CuRuSc2 in P4/mmm | r²SCAN | cell volume per atom: 16.7 A^3/atom
Cr3Si2V3 in R32 | r²SCAN | cell volume per atom: 11.9 A^3/atom
MoTi6Zn5 in Cmmm | r²SCAN | cell volume per atom: 15.4 A^3/atom
CrPSe3 in P-1 | r²SCAN+rVV10 | cell volume per atom: 22.2 A^3/atom